Simulation summary

Q: What does DFT (PBEsol) give for Zn7S3Te4 (Imm2, no. 44)?
A: The compression modulus is 58 GPa.

Q: What does DFT (PBEsol) give for TiZrTa2Ge2 (I4mm)?
A: The compression modulus is 159 GPa.

Q: What does AFQMC give for cubic CaZrO3 (Pm-3m, no. 221)?
A: The compression modulus is 168 GPa.
In the lab, CaZrO3 (GdFeO3-type perovskite, Pnma) shows a bulk modulus of 154 GPa (isothermal, from high-pressure compression).

Task: estimate the DFT (PBEsol) result for LaCrO4 (I4_1/a, no. 88).
Answer: compression modulus 136 GPa

Task: estimate the DFT (PBEsol) result for Y2Pt2Ni (Immm, no. 71).
Answer: compression modulus 133 GPa

Q: What does PET-OMAD-S (machine-learned potential) give for Mg3ZnSe2Te2 (Amm2, no. 38)?
A: The compression modulus is 42 GPa.

Q: What does r2SCAN meta-GGA give for Be2AsN3 (Cmc2_1, no. 36)?
A: The compression modulus is 202 GPa.

Q: What does DFT (PBEsol) give for TiIrPtNi (Pmmm, no. 47)?
A: The compression modulus is 268 GPa.

Task: estimate the PET-MAD-S 1.6 (machine-learned potential) result for Sn5C3Si2 (Cm).
Answer: compression modulus 79 GPa

Q: What does MACE-MPA-0 (machine-learned potential) give for Zr6C2B (P-31m, no. 162)?
A: The compression modulus is 100 GPa.

Q: What does PET-OMAD-S (machine-learned potential) give for W2VSi6 (Fmmm, no. 69)?
A: The compression modulus is 202 GPa.

Task: estimate the HISS result for Hf2GaC (R-3m, no. 166).
Answer: compression modulus 153 GPa

Q: What does SevenNet-0 (machine-learned potential) give for Sr2AlO4 (I4/mmm, no. 139)?
A: The compression modulus is 118 GPa.

Task: estimate the DFT (PBEsol) result for ordered Cd0.8Mg0.2S (R3m, no. 160).
Answer: compression modulus 60 GPa

Q: What does PET-OMAD-S (machine-learned potential) give for Be4SO3 (Cm, no. 8)?
A: The compression modulus is 162 GPa.

Task: estimate the DFT (PBEsol) result for InY2AlN4 (I-4, no. 82).
Answer: compression modulus 137 GPa